Calculated properties

| crystal | system | theory | remark | result |
|---|---|---|---|---|
| organosilicate glass (SiCOH) with one methyl group to three Si (modelled as Si30C10O55H30) | reaction Si-O + H2O → Si-OH + H-O of one molecule with one Si-O bond, at one 1.62 Å bond picked as typical, with the attacked Si bonded to 4 O, and the leaving O to 2 Si at an angle of 132° to the bond, with the molecule beside it, before it reacts | r2SCAN+rVV10 | the glass is a bond-switching model | Si–O distance (attacked atom to leaving atom) 1.62 Å; Si–O_mol distance at the attacked Si 4.03 Å; O(molecule)–H(transferred) distance 0.97 Å; d(O_leaving–H_transferred) 2.48 Å |
| borophosphosilicate glass with three B and two P to 14 Si (modelled as Si28B6P4O75) | reaction Si-O + NH3 → Si-NH2 + H-O of one molecule with one Si-O bond, at one 1.66 Å bond picked for a low transition state, with the attacked Si bonded to 4 O, and the leaving O to 1 P and 1 Si at an angle of 123° to the bond, in the product | r2SCAN+rVV10 | the glass is a bond-switching model; other bonds change too | Si–O distance (attacked atom to leaving atom) 3.03 Å; Si–N_mol distance at the attacked Si 1.68 Å; N(molecule)–H(transferred) distance 3.57 Å; d(O_leaving–H_transferred) 1.00 Å |
| organosilicate glass (SiCOH) with one methyl group to each Si (modelled as Si22C22O33H66) | reaction Si-O + HCl → Si-Cl + H-O of one molecule with one Si-O bond, at one 1.64 Å bond picked for a low transition state, with the attacked Si bonded to O at 1.62, O at 1.64, O at 1.65 and C at 1.84 Å, and the leaving O to 2 Si at an angle of 127° to the bond, at the transition state | r2SCAN+rVV10 | the glass is a bond-switching model | Si–O distance (attacked atom to leaving atom) 2.10 Å; Si–Cl_mol distance at the attacked Si 2.28 Å; Cl(molecule)–H(transferred) distance 2.11 Å; d(O_leaving–H_transferred) 0.98 Å |
| phosphosilicate glass with one P to eight Si (modelled as Si32P4O74) | reaction Si-O + HBr → Si-Br + H-O of one molecule with one Si-O bond, at one 1.61 Å bond picked as typical, with the attacked Si bonded to 4 O, and the leaving O to 2 Si at an angle of 158° to the bond, in the product | r2SCAN+rVV10 | the glass is a bond-switching model | Si–O distance (attacked atom to leaving atom) 3.53 Å; Si–Br_mol distance at the attacked Si 2.17 Å; Br(molecule)–H(transferred) distance 3.28 Å; d(O_leaving–H_transferred) 0.97 Å |
| amorphous organosilicate dielectric (SiCOH) averaging 0.67 methyl groups per silicon atom (simulated as Si₂₇C₁₈O₄₅H₅₄) | reaction Si-O + CH3OH → Si-OCH3 + H-O of one molecule with one Si-O bond, precursor state, intact molecule beside a representative 1.62 Å bond in a 145° Si–O–Si bridge, target Si bound to 4 O, departing O to 2 Si | r2SCAN+rVV10 | the glass is a bond-switching model | Si–O distance (attacked atom to leaving atom) 1.62 Å; Si–O_mol distance at the attacked Si 5.14 Å; O(molecule)–H(transferred) distance 0.97 Å; d(O_leaving–H_transferred) 5.62 Å |
| regular-density glassy SiO₂ (structure created by bond switching) | reaction Si-O + NH3 → Si-NH2 + H-O of one molecule with one Si-O bond, at one 1.64 Å bond picked for a low product, with the attacked Si bonded to 4 O, and the leaving O to 2 Si at an angle of 143° to the bond, in the product | r2SCAN+rVV10 | the glass is a bond-switching model | Si–O distance (attacked atom to leaving atom) 3.35 Å; Si–N_mol distance at the attacked Si 1.72 Å; N(molecule)–H(transferred) distance 1.77 Å; d(O_leaving–H_transferred) 0.99 Å |
| organosilicate glass (SiCOH) with CH2 as a quarter of its bridges (modelled as Si32C16O48H32) | reaction Si-O + HBr → Si-Br + H-O of one molecule with one Si-O bond, at one 1.62 Å bond picked as typical, with the attacked Si bonded to 4 O, and the leaving O to 2 Si at an angle of 144° to the bond, with the molecule beside it, before it reacts | r2SCAN+rVV10 | the glass is a bond-switching model | Si–O distance (attacked atom to leaving atom) 1.63 Å; Si–Br_mol distance at the attacked Si 3.25 Å; Br(molecule)–H(transferred) distance 1.43 Å; d(O_leaving–H_transferred) 2.72 Å |